Computed values

When the (11-20) surface of CaZrO3 in R3c (8.4 Å film) is calculated with DFT-HSE06, the ionization potential is 6.9 eV.
We ran DFT-r2SCAN on the (11-20) surface of BaCaS2 in P63/mmc (4.2 Å film) and found that its ionization potential is 4.2 eV.
We ran HISS on the Ag$_{2}$TlAsS$_{4}$ (010) surface in I222 (10.1 Å thick film) and found that its ionization potential is 6.2 eV.
When the CeIrSb (010) surface in Pnma (9.1 Å thick film) is calculated with DFT-r2SCAN, the ionization potential is 3.8 eV.
We ran DFT-r2SCAN on the In$_{2}$Ga$_{3}$PSb$_{4}$ (11$\bar{2}$0) surface in R3m (8.7 Å thick film) and found that its ionization potential is 4.9 eV.
When a sheet of Hf$_{2}$TiS$_{5}$Se in Cm (2-layer-thick film) is calculated with SCAN+rVV10, the ionization potential is 6.3 eV.
When the (100) surface of Na2CrO4 in I-42m (11.0 Å film) is calculated with WC, the ionization potential is 6.4 eV.
When the (010) surface of Ga2Al2NP3 in Cm (3.7 Å film) is calculated with DFT-r2SCAN, the ionization potential is 6.1 eV.
We ran HISS on the In$_{4}$AlSb$_{5}$ (100) surface in I$\bar{4}$m2 (4.6 Å thick film) and found that its ionization potential is 5.4 eV.
When a sheet of TiSn$_{3}$S$_{7}$Se in Pm (2-layer-thick film) is calculated with TM (remark: doubtful), the ionization potential is 6.2 eV.
When the (11-20) surface of LaYGeSe in R3m (4.2 Å film) is calculated with DFT-r2SCAN, the ionization potential is 3.6 eV.
When the MgCdZn$_{3}$Te$_{5}$ (010) surface in Cm (6.6 Å thick film) is calculated with WC, the ionization potential is 5.4 eV.
Experiment gives SnS2 (P-3m1) an ionisation energy of 6.54 eV. When a sheet of 2H-SnS$_{2}$ in P$\bar{3}$m1 (2-layer-thick film) is calculated with HSE06@PBE, the ionization potential is 7.3 eV.
We ran mBEEF on the (010) surface of Al5P3As2 in Cm (3.9 Å film) and found that its ionization potential is 6.3 eV.
When the InGaAlAs$_{3}$ (11$\bar{2}$0) surface in P3m1 (10.3 Å thick film) is calculated with DFT (LDA), the ionization potential is 5.2 eV.
When the (11-20) surface of MgPbSnSe3 in P3m1 (8.3 Å film) is calculated with revTPSS, the ionization potential is 4.8 eV.
We ran HISS on a sheet of Bi2Se2Te in R3m (2 layers) (remark: doubtful) and found that its ionization potential is 5.4 eV.
When the MgY$_{2}$HfO$_{6}$ (010) surface in P2$_{1}$/c (5.7 Å thick film) is calculated with DFT-HSE06, the ionization potential is 6.4 eV.
When a sheet of Nb$_{3}$TeCl$_{7}$ in P$\bar{3}$m1 (2-layer-thick film) is calculated with HSE06+D3(BJ), the ionization potential is 5.7 eV.
We ran DFT-HSE06 on the (100) surface of CaPdBN in P4/nmm (9.3 Å film) and found that its ionization potential is 3.1 eV.
When the (010) surface of Sr2ScSbO6 in P21/c (8.5 Å film) is calculated with DFT-HSE06, the ionization potential is 7.0 eV.
We ran DFT (LDA) on the CdSn$_{4}$Se$_{5}$ (110) surface in I4/m (13.2 Å thick film) and found that its ionization potential is 4.5 eV.
When the Ba$_{2}$NH (11$\bar{2}$0) surface in P$\bar{3}$m1 (5.8 Å thick film) is calculated with DFT-PBEsol, the ionization potential is 2.0 eV.
We ran DFT-PBEsol on the BaI$_{4}$ (100) surface in P$\bar{1}$ (23.0 Å thick film) and found that its ionization potential is 5.9 eV.
We ran DFT-PBEsol on the HgZn$_{2}$SSe$_{2}$ (100) surface in I$\bar{4}$m2 (8.0 Å thick film) and found that its ionization potential is 5.4 eV.
When the Li$_{2}$TiN$_{2}$ (11$\bar{2}$0) surface in P$\bar{3}$m1 (9.1 Å thick film) is calculated with DFT-r2SCAN, the ionization potential is 3.8 eV.
We ran DFT (LDA) on a sheet of HfS2 in R-3m (3 layers) and found that its ionization potential is 6.3 eV.
We ran DFT-PBEsol on the (010) surface of Y2ScAlO6 in P21/c (11.1 Å film) and found that its ionization potential is 6.1 eV.
We ran DFT-r2SCAN on the ScInZnSe$_{3}$ (010) surface in P2$_{1}$/m (7.7 Å thick film) and found that its ionization potential is 5.1 eV.
We ran DFT-r2SCAN on the Na$_{3}$ScBr$_{6}$ (0001) surface in P$\bar{3}$1c (12.9 Å thick film) and found that its ionization potential is 7.9 eV.
We ran DFT-HSE06 on a neutral Te-on-Se antisite ($\mathrm{Te_{Se}}$) (site 2 of 5) in a sheet of In$_{5}$GaTeSe$_{5}$ (36-atom supercell) and found that its ionization potential is 6.2 eV.
We ran LAK on the ZnGaNO (010) surface in Pmc2$_{1}$ (5.6 Å thick film) and found that its ionization potential is 6.0 eV.